{"compound": "elementary step CH2C(C)C(C)CHCHC* + * → CH2C(C)CCHCHC* + C* on Ru(0001)", "method": "r2SCAN+rVV10//rev-vdW-DF2", "remark": "the same calculation in rev-vdW-DF2 missed its lab check", "forward barrier Ea,fwd, referenced to the adsorbed reactant [eV]": 1.33}
{"compound": "tetragonal tungsten silicide W5Si3", "space_group": "#140", "system": "off-center substitutional N at the W site, Wyckoff position 4b (W)", "method": "RPBE", "remark": "not checked against measurements; may not be converged with the cell's size", "relative formation energy of N (most stable site = 0) under extreme W-rich conditions, at which a native defect forms at no energy cost [eV]": 0.51, "relative formation energy of N (most stable site = 0) under extreme Si-rich conditions, at which a native defect forms at no energy cost [eV]": 0.00, "formation energy relative to the most stable N site, at the midpoint of the chemical potential range [eV]": 0.00}
{"compound": "α-cristobalite SiO2(101) surface with a single-silanol density of 4.9 nm⁻²", "system": "reaction O-Hf(NEtMe)3* + HCOOH → O-Hf(NEtMe)2(O2CH)* + HNEtMe (co-reactant's ligand exchange; following O-H* + Hf(NEtMe)4 → O-Hf(NEtMe)3* + HNEtMe; the grafted Hf is bonded to one O and one OH of the surface), slab model with a 1.63 nm² lateral cell", "method": "r2SCAN+rVV10", "zero-point vibrational contribution to ΔE_ads in the pre-reaction state [eV]": 0.07}
{"compound": "SiMeCl3 adsorbed on bare cubic TaN(100), distorted", "system": "undissociated, 0.65 molecules/nm²", "method": "r2SCAN+rVV10", "remark": "the thin slab distorts; the surface is metastable, as it has a lower form; at best metastable, as a reacted form is lower in r2SCAN+rVV10", "net Bader charge of the adsorbate [e]": 0.03, "adsorption-induced work function change [eV]": -0.13}
{"compound": "Si0.5Ge0.5(100)-2×1 surface with one hydrogen atom bonded to each end of every dimer", "system": "reaction Si-H* + SiHCl3 → Si-Cl* + SiH2Cl2, 10 Pa gas pressure, 1.22 nm² cell", "method": "transition-state theory on r2SCAN+rVV10", "remark": "this method missed its lab check on sticking probabilities; one random arrangement of the alloy; with estimated vibrations", "log10 of net reaction events per site per second at 150 °C, disregarding competing reactions": -15.3, "log10 of net reaction events per site per second at 250 °C, disregarding competing reactions": -12.3, "log10 of net reaction events per site per second at 350 °C, disregarding competing reactions": -10.3, "log10 of net reaction events per site per second at 450 °C, disregarding competing reactions": -8.8}
{"compound": "gas-phase protonolysis TS for IrF6 + (CH3)3CNH2 → Ir((CH3)3CNH)F5 + HF", "system": "doublet reaction channel", "method": "ωB97X-D3(BJ)", "abs(ν_imag) [1/cm]": 667, "Hirshfeld charge of the first reactant fragment [e]": -0.35, "net spin population on the first reactant fragment": 1.11}
{"compound": "AlCl3 adsorbed on Si(100)-(2×1), with one H on each dimer atom", "system": "coverage 0.85 per nm², intact", "method": "r2SCAN+rVV10", "remark": "not checked against measurements", "adsorption energy relative to ½ Al2Cl6 [eV]": -0.02}
{"compound": "sphalerite-type GaN with Gd occupying 50% of the cation sublattice", "system": "fully relaxed, single Ga24Gd24N48 SQS", "method": "GGA-PBEsol", "remark": "not checked against measurements", "cell length a [angstrom]": 4.888}
{"compound": "orthorhombic zirconium oxide ZrO2", "space_group": "#29", "system": "Cl(O) center, substitutional site 4a, first coordination shell 3 × Zr and 1 × O, average site-to-neighbour distance 2.23 Å", "method": "HSE", "remark": "the carriers may be the host's own; may be too deep; a charge may not be stable; this method missed its lab check on levels", "zero-phonon line (ZPL) for hole capture at q = 0 [eV]": 4.97, "reorganisation energy λ for hole capture by a centre of charge 0 [eV]": 0.78, "mean energy of the phonons coupled to hole capture by a centre of charge 0 [meV]": 68, "lower-bound Huang-Rhys factor for capture of a hole by the defect with charge 0": 11.5, "classical energy barrier for hole capture by multiphonon emission at charge 0 [eV]": 5.58, "luminescence band maximum for radiative capture of a hole by the defect with charge 0 [eV]": 4.18}
{"compound": "B-Nb2O5", "system": "H(O) center, Wyckoff position 8f, coordinated by 2 Nb at 1.94 Å on average", "method": "HSE", "remark": "a further charge may be stable; this method missed its lab check", "most positive stable charge state [e]": 1, "minimum stable charge q_min [e]": 0.00}
{"compound": "substitutional N atom in the top layer of Rh(111)", "system": "N displaced from the lattice site after relaxation", "method": "rev-vdW-DF2", "remark": "this method missed its lab check on pure metals; metastable, as the impurity lies lower away from the site", "substitution energy of N for Rh (N referenced to gas-phase NH3 minus 3/2 H2, Rh to solid Rh) [eV]": 2.10, "E_segr from a like site at 4.3 Å depth to this site (negative if exothermic) [eV]": -1.61}
{"compound": "an isolated pair of neutral Tc and Rh atoms", "system": "lowest electronic state found, head-on collision, by centre-of-mass energy", "method": "scalar-relativistic LDA", "remark": "not checked against measurements", "closest-approach distance at 1000 eV [angstrom]": 0.685, "closest-approach distance at 3000 eV [angstrom]": 0.4868}
{"compound": "rock-salt phase of Al0.75Sc0.25N containing 12.5 at.% Be (cation basis) with a compensating N-site vacancy fraction of 4.17%", "system": "fully relaxed, single Al30Sc12Be6N46 SQS", "method": "HSE06 on r2SCAN+rVV10 geometries", "remark": "not checked against measurements", "valence band offset relative to the wurtzite phase (anion-aligned) [eV]": 0.68, "CBM offset from the wurtzite phase with alignment at the anions [eV]": 0.18}
{"compound": "tetragonal Hf0.5Zr0.5O2 in P42/nmc with La at 6.25% and Y at 6.25% of the cation sites and O vacancies at 3.12% of the O sites for charge neutrality", "system": "fully relaxed, single Hf14Zr14La2Y2O62 SQS", "method": "r²SCAN", "remark": "the same calculation in r2SCAN+rVV10 missed its lab check", "energy relative to the polar orthorhombic Pca2_1 phase [meV per formula unit]": -5.0}
{"compound": "shorted FeCAP made of (001)-oriented Pca21 Hf0.5Zr0.5O2 and W(110) electrodes", "system": "8 cation planes thick, ordered alloy, bcc W strained to fit the film, abrupt single-domain model, polarization counted from cubic fluorite, with Nb in place of all the outermost cations and 1/2 O added for each outermost cation at its top interface, polarized away from the top interface", "method": "TASK on r2SCAN+rVV10 geometries", "remark": "not checked against measurements", "shift in the top-electrode electron injection barrier, referenced to the stoichiometric interface [eV]": 0.11}
{"compound": "gaseous Zn(SiH3)", "system": "name: (silyl)zinc", "method": "ωB97M-V without VV10//ωB97X-D3(BJ)", "remark": "not checked against measurements", "isotropic static electronic polarizability [Å^3]": 11.4}
{"compound": "Pca2₁ Hf0.5Zr0.5O2 with 3.12% C on the cation sites", "system": "fully relaxed, one Zr16Hf15CO64 SQS, uniform shift-across (SA) switching path through Pbcm, O passing through the cation planes", "method": "r²SCAN", "remark": "not checked against measurements", "energy barrier for polarization reversal [meV per formula unit]": 215.1, "ΔE(reversed − initial), same dopant site occupancy [meV per formula unit]": 0.4, "Ps = ΔP/2 along the c axis [μC cm⁻²]": 70.5}
{"compound": "cubic titanium nitride TiN", "space_group": "#225", "system": "Cr_Ti at the unstable stacking fault along the 1/2[1-10] slip path on (110)", "method": "RPBE on r2SCAN geometries", "remark": "not checked against measurements", "E_seg at the site nearest the fault plane, negative for binding [eV]": -0.389}
{"compound": "wurtzite ZnO with Mg on 50% of the cation sites", "system": "stress-free, one quasi-random Zn24Mg24O48 cell, uniform polarization reversal through the layered hexagonal structure", "method": "GGA-PBEsol", "remark": "the same calculation in r2SCAN+rVV10 missed its lab check; real films switch at far lower fields", "intrinsic coercive field from the maximum slope of the switching path, forward [MV/cm]": 9.5, "backward intrinsic coercive field (maximum-slope estimate from the switching path) [MV/cm]": 9.6}
{"compound": "the aqueous equilibrium [Hg(H2O)6]²⁺ + C3H4N2 ⇌ [Hg(C3H4N2)(H2O)5]²⁺ + H2O", "system": "ligand, in any protonation state: pyrazole", "method": "PBE0-D3(BJ)/SMD//B3LYP-D4 with 12 explicit outer waters", "remark": "the same calculation in ωB97M-V/SMD missed its lab check; the method's mean absolute error on like measurements is 2.2 log units", "lg K for complex formation at 25 °C": 5.8}
{"compound": "B1-MgO/B1-BeO (111) superlattice", "system": "5/1 cation-layer stacking, stress-free, C2/m symmetry, apc ≤ bpc ≤ cpc", "method": "PBEsol on r2SCAN+rVV10 geometries", "remark": "this method missed its lab check", "high-frequency dielectric constant along a": 3.13, "ε∞ (E ∥ b)": 3.13, "clamped-ion dielectric constant in the c direction": 3.14}
{"compound": "bare molybdenum(110)", "system": "reaction C2H5S* → C2H4 + SH* at a full inhibitor layer of ethanethiol (bound by EtSH → C2H5S* + ½ H2; 5.9 per nm²), 1.54 nm² of surface per supercell", "method": "rev-vdW-DF2//r2SCAN+rVV10", "remark": "r2SCAN+rVV10 missed its lab check on layers' densities and losses", "activation energy Ea [eV]": 1.32, "energy of reaction to the adsorbed products [eV]": 1.09, "reaction energy to the separated products [eV]": 1.33, "by-product desorption energy [eV]": 0.24}
{"compound": "SiHF2 adsorbed on Si-terminated PtSi(011) (axes b < a < c)", "method": "rev-vdW-DF2", "shortest Si(adsorbate)–Si(surface) bond length [angstrom]": 2.34, "adsorbate F–Si bond length [angstrom]": 1.60, "adsorbate Si–H bond length [angstrom]": 1.49}
{"compound": "GaN(10-10) (clean surface)", "system": "C atom (in C2H3O2; bonded to 2 O and C) of reacted acetic acid (split into C2H3O2 (on Ga) and H (on N)), adsorbed at a surface density of 1.01 × 10¹⁴ per cm²", "method": "HSE06 ΔSCF on r2SCAN+rVV10 geometries", "remark": "its lab check passed, but had no case like this; other products may be lower; less sure, as electrons probably drifted into a level that the hole pulls down", "C 1s binding energy (referenced to the vacuum level of the adsorbate-free surface, calibrated to one measured line) [eV]": 294.02}
{"compound": "Si–Si bond rupture in aqueous medium with F⁻ as the etching species (silicon represented by the cluster SiH2F–SiH3)", "system": "3 additional explicit H₂O, etchant at 1 mol L⁻¹, associative reaction path", "method": "ωB97M-V/SMD//B3LYP-D4", "remark": "this method missed its lab check", "relative electronic energy of the product complex (separated reactants set to zero) [kJ mol⁻¹]": -170.5}
{"compound": "amorphous Si3N4 with 4.3 NH2 and 4.3 NH per nm²", "system": "reaction [CO2]H* + RuO4 → [CO2]ORuO2(OH)* at a full inhibitor layer of HCOOH (bound by HCOOH + NH2* → CHO2* + NH3; 4.3 per nm²), less one molecule per cell,, 1.16 nm² cell", "method": "r2SCAN+rVV10", "remark": "one patch of a glass that a learned potential made; the slab has a lower form", "d(H–O) of the reacting pair at the TS [angstrom]": 1.24, "d(C–O) of the reacting pair at the TS [angstrom]": 2.18, "d(C–H) of the reacting pair at the TS [angstrom]": 1.32}
{"compound": "orthorhombic intermetallic HfAl", "space_group": "#63", "system": "Al_Hf-V_Hf pair", "method": "RPBE", "remark": "the same calculation in r2SCAN missed its lab check on diffusion in compounds; its lowest form is Al vacancy plus 2 × Al on Hf's site; a lower path may exist", "a-axis diffusion barrier [eV]": 1.67, "diffusion activation energy Q along the a axis, defect formation plus migration, stoichiometric composition at 300 °C [eV]": 5.28, "migration barrier along the a axis relative to the lowest metastable state on the path [eV]": 1.59, "migration barrier along b [eV]": 1.95, "activation energy for diffusion along b (formation + migration), stoichiometric crystal at 300 °C [eV]": 5.57, "ETS for migration along [010], with the unreconstructed defect as the energy zero [eV]": 1.87}
{"compound": "wz-AlN:Ca,Hf with 8.33% Ca and 8.33% Hf as percentages of all cation sites", "system": "film orientation (0001), +2% biaxial strain, Al40Ca4Hf4N48 simulation cell, one quasi-random structure", "method": "r²SCAN", "remark": "the same calculation in r2SCAN+rVV10 missed its lab check", "k_t² [%]": 15.8}
{"compound": "gas-phase ion-pair formation e⁻ + Si(CH2SiMe3)(OMe)3 → Si(OMe)3⁻ + CH2SiMe3⁺ (rearranged) + e⁻", "method": "B2GP-PLYP-D3(BJ)//ωB97X-D3(BJ)", "remark": "not checked against measurements", "thermodynamic threshold (T = 0 K) [eV]": 9.32}
{"compound": "WC", "space_group": "P-6m2", "system": "Ag migration by the vacancy mechanism, on C's site, paired with a vacancy of C", "method": "r²SCAN", "remark": "this method missed its lab check; an upper bound", "Ea for diffusion at constant cv [eV]": 3.06}
{"compound": "hexagonal intermetallic LiPt", "space_group": "#187", "method": "LAK", "remark": "not checked against measurements", "resistivity–mean free path product for transport along a, constant-λ approximation [×10⁻¹⁶ Ω m²]": 7.17, "product of bulk resistivity and electron mean free path for current along c, with constant mean free path [×10⁻¹⁶ Ω m²]": 34.8, "(ρ₀λ)_avg, average over transport directions, constant mean free path [×10⁻¹⁶ Ω m²]": 9.75}
{"compound": "La_Zn at the 180° (21-30) domain wall in wurtzite ZnO", "system": "IDB*-type boundary kinked every 2½ cells, advancing by displacement of its kinks, defect in the +1 charge state, 89 Å² of wall per defect", "method": "PBEsol on r2SCAN+rVV10 geometries", "remark": "not checked against measurements; uncorrected for its images' field, which can attract the wall", "trapping energy of the defect at the domain wall, positive if attractive [eV]": 0.106, "unsigned energy difference of the defect between the two domains [eV]": 0.000}